Simulation summary

* monoclinic Sb₂NbVO₁₀ (Pm): PBEsol mean distance from Sb to its 5 nearest neighbours 1.948 Å
* tetragonal CeIr₂Si₂(100) (I4/mmm), d_slab = 4.1 Å: PET-OMat-S (machine-learned potential) surface energy 1.68 J/m²
* orthorhombic ordered Ta₀.₅Nb₀.₅P(010) (Imm2), d_slab = 6.7 Å: LDA work function 4.72 eV
* TiN(001), d_slab = 6.4 Å: revPBE work function 2.75 eV [observed: TiN (Fm-3m): work function = 4.7 eV]